Computed values

## GaAlScN3 (P3m1)
PBEsol results
ε_s: 37.8